DFT results

According to rev-vdW-DF2, Si3I6Cl2 (C2) has a density of 3.66 g/cm³ and an energy above competing phases of 179 meV/atom.